With B2GP-PLYP-D3(BJ)//ωB97X-D3(BJ), we obtain for OH⁻ formation from TaO(OH)2 by gas-phase DEA with loss of neutral TaO(OH) (remark: not checked against measurements) a thermochemical threshold energy at 0 K of 3.87 eV.
Calculations on the reaction P-O + NH3 → P-NH2 + H-O of one molecule with one P-O bond in P-doped silica glass (PSG, atomic P/Si = 1/8, Si32P4O74 supercell) (for one 1.56 Å bond taken as typical, with O (linking 1 P and 1 Si at 143°) displaced from the attacked P (4-fold coordinated by O)) with transition-state theory on r2SCAN+rVV10 (remark: not checked against measurements; the glass is a bond-switching model; other bonds change too; the highest of 2 saddles; the H passes by way of another atom; includes the molecule's move from another atom, where it may react more easily; a higher saddle may lie on the way; no tunnelling or back reaction) yield a log10 of the prefactor in s⁻¹ (including the zero-point term, 25 °C) of 15.1, a log10 of the rate constant in s⁻¹ (once the molecule is beside the bond, 400 °C) of -1.7, a log10 of the prefactor in s⁻¹ (including the zero-point term, 400 °C) of 13.8, a log10 of the rate constant in s⁻¹ (once the molecule is beside the bond, 900 °C) of 4.6 and a log10 of the prefactor in s⁻¹ (including the zero-point term, 900 °C) of 13.4.
With rev-vdW-DF2//r2SCAN+rVV10, we obtain for the reaction ZrCp(NMe2)3 → Zr(C5H5)(NMe2)2* + NMe2* (ZrCp(NMe2)3 = (cyclopentadienyl)tris(dimethylamido)zirconium) on OH-terminated amorphous HfO2 (6.7 OH nm⁻²) (A = 1.19 nm² per cell) (remark: not checked against measurements; one patch of a glass that a learned potential made) a reaction energy (from the separated reactants to the adsorbed products) of -0.15 eV.
With RPBE//rev-vdW-DF2, we obtain for alpha-quartz silicon(IV) oxide (remark: on a k-mesh that can miss the band edges) a theoretical band gap of 6.07 eV. In the lab, it shows a band gap of 8.9 eV (hexagonal, direct).
With r2SCAN ΔSCF, we obtain for an added F atom (bonded to 1 Zr at 2.24 Å and 3 Ti at 2.26 to 2.42 Å; 1.3 Å outside the electrode's outer plane that the polarization points away from) at F on O's site (1.3 Å outside the electrode's outer plane that the polarization points away from) in a stack of orthorhombic Hf0.5Zr0.5O2 between TiN(111) electrodes with 5.6 more O per nm² (remark: atoms' shifts narrowly missed their lab check; one small model of the interface; the oxide has a head-to-head domain wall; the oxide's binding energies are probably too high) a core-level F 1s binding energy (from the Fermi level, calibrated to one measured line) of 686.89 eV.
With ωB97X-D3(BJ), we obtain for the reactant-complex minimum on the gas-phase potential energy surface for the oxidative addition PtCl2(CO) + SiH2Cl2 → PtH(SiHCl2)Cl2(CO) (calculated as a singlet) a Si-H distance (bond that the reaction breaks) of 1.46 Å, a Si-H Mayer bond order (bond that the reaction breaks) of 0.95, a Pt-Si distance (bond that the reaction forms) of 3.62 Å, a Pt-Si Mayer bond order (bond that the reaction forms) of 0.00, a Pt-H distance (bond that the reaction forms) of 3.93 Å and a Pt-H Mayer bond order (bond that the reaction forms) of 0.00.
With PBEsol, we obtain for Pca2₁ Hf0.5Zr0.5O2 with 6.25% Si on the cation sites (uniform switching with polar-spacer interchange, (001) film, ε_biax = -3%, one quasirandom Hf15Zr15Si2O64 cell) (remark: not checked against measurements) a switching barrier of 60.9 meV per formula unit, an energy of the reversed state relative to the start, with the dopants left in place of 2.3 meV per formula unit and a spontaneous polarization (half the charge switched along c) of 56.7 μC/cm².
Calculations on the gas-phase reaction BMe2(NEtMe) → BHMe2 + MeN=CHMe with transition-state theory on ωB97M(2)//PBE0-D3(BJ) (remark: not checked against measurements) yield a log10 of the high-pressure rate constant in s⁻¹ (200 °C) of -13.2, a log10 of the high-pressure rate constant in s⁻¹ (300 °C) of -8.6 and a log10 of the high-pressure rate constant in s⁻¹ (400 °C) of -5.3.
Calculations on the reaction Al(Me-amd)(CH3)* → Al(Me-amd)* + CH3* on Ru(0001) (Me-amd: N,N'-dimethylacetamidinate) with optB88-vdW//rev-vdW-DF2 (remark: this method puts whole depositions too far uphill) yield a reaction energy (each species adsorbed separately) of 0.24 eV.
Calculations on the gas-phase dissociative electron attachment e⁻ + Rh(EtCp)(C2H4) → Rh(C2H4) + EtCp⁻ with r2SCAN-D4//ωB97X-D3(BJ) (remark: not checked against measurements) yield a thermochemical threshold energy at 0 K of 1.72 eV.
Calculations on the reaction [C4H9O3P]H* + MoCl5 → [C4H9O3P]MoCl4* + HCl at a full inhibitor layer of butylphosphonic acid (bound by BuPO3H2 + H* → PC4H10O3* + H2; 5.1 per nm²), less one molecule per cell, on Si(100)-(2×1), with one H on each dimer atom (1.18 nm² cell, gas at 10 Pa) with transition-state theory on r2SCAN+rVV10 (remark: not checked against measurements; from a constrained structure, not a true saddle; the true top may be higher; with estimated vibrations) yield a log10 of the net rate per site in s⁻¹, ignoring competing reactions (250 °C) of -1.1, a log10 of the net rate per site in s⁻¹, ignoring competing reactions (400 °C) of -0.9 and a log10 of the net rate per site in s⁻¹, ignoring competing reactions (550 °C) of -0.7.
With ωB97M-V//ωB97X-D3(BJ), we obtain for gas-phase RuH(CO)3 fragmentation yielding RuH(CO)2 and CO (remark: not checked against measurements) a bond dissociation energy at 0 K of 1.50 eV.
Calculations on the reaction CH2CCCCH2* → CH2CCCCH* + H* on Co/Si-terminated CoSi2(110) with r2SCAN+rVV10//rev-vdW-DF2 (remark: the same calculation in rev-vdW-DF2 missed its lab check) yield an activation barrier from the adsorbed reactant of 0.55 eV and an energy of the transition state relative to the gas-phase reactant of -3.17 eV.
Calculations on the gas-phase dissociative ionization e⁻ + GeMeCl2 → GeCl2⁺ + CH3 + 2 e⁻ with PBE0-D3(BJ)//ωB97X-D3(BJ) (remark: not checked against measurements) yield a thermochemical threshold energy at 0 K of 11.34 eV.
Calculations on an H on metal at an O vacancy holding one H (charge -1; with two electrons trapped on metals) in amorphous 1:2:1 indium-gallium-zinc oxide with r2SCAN (remark: such values missed their lab check, which had only other elements; a learned potential made the glass; some sites may ionize in a larger cell; some sites aren't minima in HSE06; some sites include a lasting rearrangement of the glass; most sites are probably less stable than at charge +1) yield a size of the quadrupole coupling C_Q of ²H (mean over 12 sites) of 0.070 MHz, a size of the quadrupole coupling C_Q of ²H (lowest of 12 sites) of 0.029 MHz, a size of the quadrupole coupling C_Q of ²H (highest of 12 sites) of 0.089 MHz and a scatter (1σ) of the size of the quadrupole coupling C_Q of ²H (over 12 sites) of 0.018 MHz.
Calculations on the reaction Cu(acac)2* → Cu(acac)* + acac* on Al-terminated θ-CuAl2(001) precovered with 10.9 O per nm² (1.83 nm² cell, acac: acetylacetonate) with optB88-vdW//rev-vdW-DF2 (remark: the same calculation in rev-vdW-DF2 missed its lab check on clean surfaces' barriers; the surface itself rearranges; the layer rearranges into a lower form than its reference; an adsorbed state may be short-lived; it may split as it lands; the layer has a lower arrangement that the search missed; counts from the reactant's rearranged layer; the top may be too high, as its layer is in a higher form than the reactant's; only an estimate, as no saddle converged; further bonds break past the saddle; the top lies below the separated reactants or products) yield an activation barrier from the adsorbed reactant of -0.07 eV.
Calculations on tungsten silicide (WSi2) (space group I4/mmm, No. 139) (C11b, [110](001) shear, all other σij = 0) with r2SCAN yield a strain normal to the plane (at 1.4% shear strain) of 0.0 %, a strain normal to the plane (at 3.5% shear strain) of 0.0 %, a strain normal to the plane (at 7% shear strain) of 0.1 %, a strain normal to the plane (at 10.5% shear strain) of 0.4 %, a strain normal to the plane (at 14% shear strain) of 0.7 % and a strain normal to the plane (at 17.5% shear strain) of 1.2 %.
With rev-vdW-DF2 with HSE06 band edges, we obtain for an Er substitutional on C in 3C-carborundum (space group F$\bar{4}$3m, no. 216) (using elemental reference phases for the atomic chemical potentials) (remark: not converged with the cell's size; the guest's 4f shell is frozen; not checked against measurements) a formation energy with Fermi level in mid gap of 8.57 eV and a most stable charge with Fermi level in mid gap of 2 e.
With rev-vdW-DF2, we obtain for the band of the rock of CH3 bonded to N (mixed with the antisymmetric deformation of CH3 bonded to N; the highest in wavenumber of 3 such; 3 modes per cell) at the reacting site after the step O-H* + Hf(NMe2)4 → O-Hf(NMe2)3* + HNMe2 on Ge(100)-(2×1) with coadsorbed OH and H (one pair per dimer, all OH along one edge of the dimer row) (in-plane cell area of 1.3 nm²) (remark: the product may have lower forms) a harmonic wavenumber (intensity-weighted mean) of 1237 cm-1.
Calculations on L21 ScPt2In (crystal structure from r2SCAN) with HSE06 (remark: the lattice has imaginary phonons at 295 K in one or more functionals) yield a product ρλ of resistivity and mean free path (constant mean free path) of 10.0 ×10⁻¹⁶ Ω m².
Calculations on β-Ga2O3 (space group C2/m) doped with 9.5×10²⁰ cm⁻³ Cl substituting for 1.67% of the O (periodic array of neutral dopants, site beside 3 Ga (1 of them tetrahedral), at the undoped r2SCAN lattice, no spin-orbit coupling) with r2SCAN (remark: not checked against measurements) yield a dopant scattering potential for electrons (rms matrix element times cell volume, between states 0.67 Å⁻¹ apart and 1.19 eV from the band edge) of 31 eV Å³.
With r2SCAN, we obtain for F trapped at a vacancy of N in ZrN (space group Fm-3m) (remark: not checked against measurements) a log10 of the vacancies per host atom needed to trap half of the F (100 °C) of -40.4, a log10 of the vacancies per host atom needed to trap half of the F (400 °C) of -22.8 and a log10 of the vacancies per host atom needed to trap half of the F (800 °C) of -14.7.
Calculations on a Zn atom (bonded to 4 O and 1 H; to 4 O without the defect; 2.06 Å from the defect) at interstitial H (charge -1; as H on metal; nearest metals Zn at 1.7 Å, Zn at 2.1 Å, Ga at 2.5 Å, In at 3.2 Å and Zn at 3.4 Å) in amorphous In-Ga-Zn oxide (In:Ga:Zn = 1:3:2) with r2SCAN (remark: not checked against measurements; a learned potential made the glass; usually not the lowest form at this charge; without the cell's charged background, about 0.2 eV higher per unit of positive charge; with the core hole its sign may differ) yield an initial-state Zn 1s binding-energy shift (relative to its element's mean in the defect-free film) of -0.19 eV and an initial-state Zn 1s binding-energy shift (relative to the same atom without the defect) of -0.37 eV.
Calculations on a pair made of an O atom occupying a N lattice site and antisite Si on the N sublattice (O_N–Si_N) in beta-trisilicon tetranitride (lowest-energy structure taken separately for each charge) with r2SCAN (remark: not checked against measurements) yield a lowest principal value of the elastic dipole (positive if it expands the crystal) (charge 0) of 3.2 eV, a middle principal value of the elastic dipole (positive if it expands the crystal) (charge 0) of 21.7 eV and a highest principal value of the elastic dipole (positive if it expands the crystal) (charge 0) of 27.3 eV.
With r2SCAN+rVV10, we obtain for an S atom (in OS; bonded to O, and to 3 Rh of the surface) of reacted SOCl2 (split into OS (on Rh) and 2 × Cl (on Rh)) on clean Rh(111) (areal coverage of 1.01 per square nanometer) (remark: other products may be lower) a bond length S-O of 1.46 Å, a bond length S-Rh (to the surface) of 2.19 Å and a height above the adsorbate-free surface's top heavy atom of 1.6 Å.
Calculations on Mo(CO)6 adsorbed on a full inhibitor layer of butylamine (bound by BuNH2 → C4H10N* + ½ H2; 5.9 per nm²) on clean Mo(110) (A = 1.54 nm² per cell) with r2SCAN+rVV10 yield a shortest distance from the molecule's O to an inhibitor's H of 2.60 Å, a height of the precursor's Mo above the undisturbed layer's top heavy atom of 3.6 Å and a net Bader charge of the adsorbed molecule of -0.08 e.
Calculations on the reaction O-H* + Hf(NMe2)4 → O-Hf(NMe2)3* + HNMe2 (Hf(NMe2)4 = tetrakis(dimethylamido)hafnium) on OH-terminated amorphous InGaZnO4 (6.9 OH nm⁻²) (surface cell area 1.16 nm², p = 10 Pa) with transition-state theory on r2SCAN+rVV10 (remark: this method missed its lab check on sticking probabilities; a lower path may exist; a lower, reacted state exists; one patch of a glass that a learned potential made; the slab has a lower form) yield a Arrhenius activation energy of the reaction from the adsorbed state (250 °C) of 0.77 eV, a log10 of the prefactor of the reaction from the adsorbed state in s⁻¹ (250 °C) of 13.4, a log10 of the rate constant of the reaction from the adsorbed state in s⁻¹ (250 °C) of 6.0, a log10 of the reverse rate constant in s⁻¹ (250 °C) of 5.7 and a log10 of the reaction probability per collision (250 °C) of 0.0.
Calculations on the gas-phase ion-pair formation e⁻ + SiEt2Cl → SiEt2⁺ + Cl⁻ + e⁻ with B2GP-PLYP-D3(BJ)//ωB97X-D3(BJ) (remark: not checked against measurements) yield a thermochemical threshold energy at 0 K of 7.79 eV.
With HSE06 on r2SCAN geometries, we obtain for a Ga atom (neighbours O at 1.82, 1.82 and 1.82 Å; H at 1.66 Å; nearest metal Zn at 3.10 Å; 1.66 Å from the defect) at an O vacancy holding two H (charge 0; as two H on metals; the missing O was bonded to 2 In and 1 Ga; nearest metals Ga at 1.8 Å, In at 2.1 Å, Zn at 3.0 Å, In at 3.2 Å and Zn at 3.4 Å) in amorphous In-Ga-Zn oxide (In:Ga:Zn = 5:1:6) (remark: such values missed their lab check; a learned potential made the glass; includes a lasting rearrangement of the glass; the sign means little, as η is near 1) a quadrupole coupling C_Q of ⁷¹Ga of 14.8 MHz and a field-gradient asymmetry η of 0.93.
With r2SCAN, we obtain for an O atom (bonded to 3 Ga; 3.22 Å from the defect) at interstitial H (charge -1; as a hydroxyl; nearest metals Ga at 2.5 Å, Ga at 2.6 Å, Ga at 2.6 Å, Ga at 2.7 Å and Ga at 3.0 Å) in amorphous Ga2O3 (remark: such values missed their lab check; a learned potential made the glass; metals trap two of the electrons, and in HSE06 such forms are almost never as stable as charge +1) a quadrupole coupling C_Q of ¹⁷O of 5.72 MHz and a field-gradient asymmetry η of 0.28.
With r2SCAN, we obtain for Cl interstitial in amorphous Ga-Zn-O (Ga:Zn = 1:5) (charge -1, as a chloride ion, with Cl bonded to Zn at 2.36 Å, Zn at 2.60 Å, Zn at 2.82 Å) (remark: a learned potential made the glass) a highest harmonic wavenumber of the defect's atoms, with the host held of 232 cm-1 and a Bader charge of that Cl of -0.69 e.
Calculations on a surface Ti atom (bonded to 8 Si, and to C of the adsorbate; level with the adsorbate-free surface's top heavy atom) beside intact adsorbed W(CO)6 on bare C54-TiSi2(001) (coverage 0.64 per nm²) with r2SCAN ΔSCF on r2SCAN+rVV10 geometries (remark: its lab check passed, but had no case like this; the thin slab distorts; the surface is metastable, as it has a lower form; at best metastable, as a reacted form is lower) yield a core-level Ti 2p3/2 binding-energy shift (relative to the substrate's own line) of 0.52 eV, an initial-state part of the Ti 2p3/2 shift (relative to the substrate's own line) of 0.82 eV and a final-state (screening) part of the Ti 2p3/2 shift (relative to the substrate's own line) of -0.30 eV.